r2SCAN run on YTa2Fe2 (I4/mmm) finished: formation energy = 0.12 eV/atom
r²SCAN+U run on FeCr4F12 (Immm) finished: formation energy = -2.77 eV/atom
r2SCAN run on Sc2IrPt3Sn4 (P-4m2) finished: formation energy = -0.57 eV/atom
r2SCAN run on Zn3As2 (P42/nmc) finished: formation energy = -0.22 eV/atom; vs experimental value: formation enthalpy -0.282 eV/atom
r2SCAN run on MgPtZn2 (Pmmn) finished: formation energy = -0.53 eV/atom
r²SCAN+U run on RbVP2O7 (P2_1/c) finished: formation energy = -2.61 eV/atom
r2SCAN run on BaMg4Au2 (P4_2/mnm) finished: formation energy = -0.52 eV/atom
r2SCAN run on Y2Cu3Si (Pmm2) finished: formation energy = -0.44 eV/atom